r2SCAN run on polar orthorhombic (Pca21) HfO2 with La on 6.25% of the cation sites and compensating vacancies on 1.56% of the O sites, single-domain (001) epitaxial film at +1% in-plane biaxial strain, single Hf30La2O63 SQS, 1 ∥ long axis, 3 ∥ polarization defined relative to the fluorite phase (remark: not checked against measurements) finished: piezoelectric constant e33 = -1.71 C/m², piezoelectric constant e31 = -2.68 C/m², piezoelectric constant e32 = -1.75 C/m², piezoelectric constant e15 = -0.63 C/m², piezoelectric constant e24 = 0.42 C/m²
RPBE run on SiO2/Si0.75Ge0.25(001) interface with the Si0.75Ge0.25 strained to Si, Si dangling bond (backed by two Si and one Ge, a model of the Pb1 centre) near the interface, 1.0 Å into the Si0.75Ge0.25 from interface 1, total charge 0, reaction: Si• + HCl → Si-Cl + H (remark: one path at one site in one model; a route with other bond changes is lower; not checked against measurements) finished: forward barrier = 1.76 eV, reverse barrier = 0.28 eV
r2SCAN run on underdense amorphous InGaZnO4 of density 5.24 g/cm³, O atom (bonded to 2 In, 1 Ga and 1 Zn; 2.97 Å from the defect) at an O vacancy holding two H (charge +2; as one H on metal and a hydroxyl; the missing O was bonded to 2 In and 2 Zn; nearest metals In at 2.0 Å, In at 2.2 Å, Zn at 2.2 Å, Zn at 2.3 Å and Ga at 3.4 Å) (remark: not checked against measurements; a learned potential made the glass; without the cell's charged background, about 0.2 eV higher per unit of positive charge; with the core hole its sign may differ) finished: initial-state O 1s binding-energy shift (relative to its element's mean in the defect-free film) = 0.12 eV, initial-state O 1s binding-energy shift (relative to the same atom without the defect) = 0.16 eV
dielectric-dependent range-separated hybrid r2SCAN run on neighbouring C_B + V_N pair in unsupported monolayer h-BN (remark: the conduction band edge is a weakly bound state; such values missed their lab check) finished: transition level below conduction band (+2/+1) = 7.32 eV, transition level below conduction band (+1/0) = 4.75 eV, transition level below conduction band (0/-1) = 1.24 eV
binary-encounter-Bethe (BEB) theory on Hartree-Fock orbitals with an ωB97M-V threshold run on gaseous Cu(NMe2)2, name: bis(dimethylamido)copper (remark: not checked against measurements; its ionization threshold is unsure; Hartree-Fock's electronic state may differ from DFT's) finished: electron-impact ionization rate coefficient (Maxwellian electrons, kT = 2 eV) = 1.3e-15 m³/s, electron-impact ionization rate coefficient (Maxwellian electrons, kT = 3 eV) = 6.3e-15 m³/s, electron-impact ionization rate coefficient (Maxwellian electrons, kT = 5 eV) = 3e-14 m³/s, electron-impact ionization rate coefficient (Maxwellian electrons, kT = 10 eV) = 1.4e-13 m³/s
r2SCAN on r2SCAN+rVV10 geometries run on dried amorphous SiO2, with strained, exposed Si and 1.4 free OH per nm², surface Si atom (bonded to 3 O, and to C of the adsorbate; 1.4 Å below the adsorbate-free surface's top heavy atom) beside reacted AlEt3 (split into C4H10Al (on O) and C2H5 (on Si)), coverage 0.69 per nm² (remark: one small patch, and a learned potential made the glass; the surface is metastable, as it has a lower form; other products may be lower) finished: Bader charge of Si (ground state) = 3.12 e, Bader charge of Si (with the core hole, counting its charge) = 3.00 e
CCSD(T) with measured sublimation enthalpies run on reaction 2 Al(CH3)3(g) + MoO2F2(g) → Mo(s) + 2 AlF(g) + 2 CO(g) + 3 H2(g) + 4 CH3(g) finished: reaction enthalpy at 298 K = 9.19 eV
HSE06 run on monoclinic ZrO2 (P2_1/c, monoclinic), Co substituting for Zr (Co_Zr), total spin moment of 5 μB in the 0 charge state and 4 μB in the -1 charge state (remark: such values missed their lab check) finished: effective phonon energy (charge 0, along the 0/-1 configuration coordinate) = 31 meV, relaxation energy (charge -1, from the geometry of charge 0) = 1.31 eV, Huang Rhys factor (charge -1, from the geometry of charge 0) = 34, effective phonon energy (charge -1, along the 0/-1 configuration coordinate) = 34 meV, emission width at 0 K (electron capture at charge 0) = 0.55 eV
HSE06-D3(BJ)//r2SCAN+rVV10 run on a-HfO2 (6.7 OH/nm²), reaction O-H* + HfCp(NMe2)3 → O-Hf(C5H5)(NMe2)2* + HNMe2 (HfCp(NMe2)3 = (cyclopentadienyl)tris(dimethylamido)hafnium) at a full inhibitor layer of butylamine (bound by BuNH2 + OH* → C4H10N* + H2O; 4.2 per nm²), surface cell area 1.19 nm² (remark: not checked against measurements; a surface atom is drawn up, over an unknown barrier; one patch of a glass that a learned potential made; the separated products may be too high) finished: reaction energy (from the separated reactants to the separated products) = 1.74 eV
r2SCAN ΔSCF run on amorphous In-Ga-Zn oxide (In:Ga:Zn = 3:1:2), Ga atom (with a share of the trapped electrons; neighbours O at 1.88, 1.94 and 2.00 Å; nearest metal Zn at 2.42 Å; 4.23 Å from the defect) at interstitial H (charge -1; as a hydroxyl; nearest metals Zn at 2.4 Å, Zn at 2.4 Å, Zn at 2.5 Å, In at 2.8 Å and In at 2.9 Å) (remark: not checked against measurements; a learned potential made the glass; metals trap two of the electrons, and in HSE06 such forms are almost never as stable as charge +1; without the cell's charged background, about 0.2 eV higher per unit of positive charge) finished: core-level Ga 2p binding-energy shift (relative to its element's mean in the defect-free film) = -0.50 eV
ωB97X-D3(BJ) run on gaseous SiFI3, name: fluorotriiodosilane finished: Hirshfeld charge on the Si atom = 0.27 e, Hirshfeld charge on the F atom = -0.18 e, Hirshfeld charge on each I atom = -0.03 e
r2SCAN with semicore states run on amorphous In-Ga-Zn oxide (In:Ga:Zn = 1:3:6), O atom (bonded to 1 In and 3 Zn at 1.94 to 2.13 Å), defect-free, quenched sample 3 (remark: such values missed their lab check; a learned potential made the glass) finished: quadrupole coupling C_Q of ¹⁷O = -3.31 MHz
transition-state theory on r2SCAN+rVV10 run on a-TiO2 (4.1 OH/nm²), reaction MoCl5 → MoCl4* + Cl* at a full inhibitor layer of 3-hexyne (bound by hexyne + H* → C6H11*; 2.7 per nm²), supercell area 1.46 nm², p_gas = 10 Pa (remark: not checked against measurements; from a constrained structure, not a true saddle; one patch of a glass that a learned potential made; the product can fall back, so it assumes a further step that takes 1 s; with estimated vibrations) finished: log10 of the net rate per site in s⁻¹, ignoring competing reactions (250 °C) = -7.8, log10 of the net rate per site in s⁻¹, ignoring competing reactions (400 °C) = -9.2, log10 of the net rate per site in s⁻¹, ignoring competing reactions (550 °C) = -10.0
harmonic transition-state theory on optB88-vdW//rev-vdW-DF2 run on CF3* dissociation to CF2* + F* at the (111) surface of iridium (remark: the same calculation in rev-vdW-DF2 missed its lab check on barriers) finished: log10 of the forward rate constant in s⁻¹ (200 °C) = 9.3, log10 of the forward rate constant in s⁻¹ (300 °C) = 9.8, log10 of the forward rate constant in s⁻¹ (400 °C) = 10.2, log10 of the backward rate constant in s⁻¹ (300 °C, per site at unit coverages) = 10.9
HSE06 run on beta-Si3N4, pair made of O substituting for N and C substituting for N (O_N–C_N), most stable geometry for each charge state (remark: not checked against measurements) finished: change in formation energy at a hydrostatic volume change of -1.5% (charge 0) = 47 meV, change in formation energy at a hydrostatic volume change of +1.5% (charge 0) = -50 meV, change in formation energy at -2% biaxial strain in the (001) plane (charge 0) = 14 meV, change in formation energy at +2% biaxial strain in the (001) plane (charge 0) = -62 meV, change in formation energy at -1% strain under uniaxial stress along [100] in the most favourable orientation (charge 0) = -52 meV, change in formation energy at +1% strain under uniaxial stress along [100] in the most favourable orientation (charge 0) = -46 meV
r2SCAN ΔSCF run on diamond-cubic Ge (Fd-3m), Al on Ge's site next to N on Ge's site, at the measured lattice, charge -2, atom: N with 1 Al at 1.87 Å and 2 Ge at 1.91 to 1.92 Å, part of the defect (remark: such values missed their lab check; one k-point can split like atoms by about 0.3 eV) finished: core-level N 1s binding-energy shift (relative to N on Ge's site at charge -1) = -0.53 eV, initial-state part of the N 1s shift (relative to N on Ge's site at charge -1) = -0.70 eV, final-state (screening) part of the N 1s shift (relative to N on Ge's site at charge -1) = 0.17 eV
PBEsol run on polar orthorhombic (Pca21) Hf0.5Zr0.5O2 with Er on 6.25% of the cation sites and compensating vacancies on 1.56% of the O sites, (001) growth plane, 0% biaxial strain, disorder represented by a single quasi-random Hf15Zr15Er2O63 supercell (remark: not checked against measurements; 4f levels left out) finished: computed band gap (counting any defect levels) = 3.39 eV
HSE06 run on LaIr3 (R-3m, rhombohedral), r2SCAN-optimized geometry finished: product ρλ of resistivity and mean free path (constant mean free path, along a) = 17.3 ×10⁻¹⁶ Ω m², product ρλ of resistivity and mean free path (constant mean free path, along c) = 18.6 ×10⁻¹⁶ Ω m², product ρλ of resistivity and mean free path (constant mean free path, from the conductivity's mean over directions) = 17.7 ×10⁻¹⁶ Ω m²
r2SCAN+rVV10 run on cobalt-doped tetragonal Hf0.5Zr0.5O2 (space group P42/nmc) with Co on 3.12% of its cation sites and compensating vacancies on 1.56% of its O sites, fully relaxed Zr16Hf15CoO63 supercell, one special quasi-random structure (remark: not checked against measurements) finished: shortest edge of the pseudocubic cell = 5.065 Å, middle edge of the pseudocubic cell = 5.066 Å, longest edge of the pseudocubic cell = 5.175 Å
HSE06-D3(BJ)//r2SCAN+rVV10 run on H-terminated Si(111) (one H per surface Si atom), etch step (*Si)SiHCl2 + HCl(g) → *SiH + SiHCl3(g) (HCl breaking the last Si-Si back bond), cell area 1.15 nm² (remark: not checked against measurements) finished: adsorption energy before reaction (negative if bound) = -0.24 eV, reaction energy (from the separated reactants to the separated products) = -0.34 eV, reaction energy (from the separated reactants to the adsorbed products, before desorption) = -0.72 eV, desorption energy of the gaseous product = 0.38 eV
HSE06 run on Sn replacing one Ge atom in isolated 1L puckered GeSe (remark: the defect holds the carrier little better than the perfect sheet does; an unsure charge correction; such values missed their lab check) finished: transition level above valence band (0/-2) = 2.22 eV, transition level below conduction band (0/-2) = -0.32 eV, transition level relative to the vacuum level (0/-2) = -2.89 eV
HSE06 (relaxed in HSE06) run on one added water molecule (whole or as two hydroxyls) in amorphous In-Ga-Zn oxide (In:Ga:Zn = 1:3:2), Fermi level at the conduction band minimum, against water vapour (remark: a learned potential made the glass; not checked against measurements, and a related check on crystals missed; without dispersion) finished: standard deviation over sites beside voids of the formation energy (charge 0, as two hydroxyls) = 0.28 eV, standard deviation over sites beside voids of the formation energy (charge 0, as a whole molecule) = 0.20 eV
r2SCAN run on single interstitial Ru atom in a-Ta3N5, for q = 0, averaged over cells with only the lowest-energy site of each counted (remark: a learned potential made the glass; charge or spin leaves the guest in some cells) finished: Bader charge of Ru = 0.77 e, net spin moment = 0 μB
r2SCAN+rVV10 run on distorted cubic TaN(100) without adsorbates, O atom (bonded to H and C, and to Ta of the surface; donating an H bond to O) of intact adsorbed hexafluoroacetylacetone (enol), coverage = 0.65/nm2 (remark: the thin slab distorts; the surface is metastable, as it has a lower form) finished: bond length O-H = 0.98 Å, bond length O-C = 1.49 Å, bond length O-Ta (to the surface) = 2.28 Å, hydrogen-bond length from H to its acceptor (donated to O) = 1.97 Å, height above the adsorbate-free surface's top heavy atom = 1.5 Å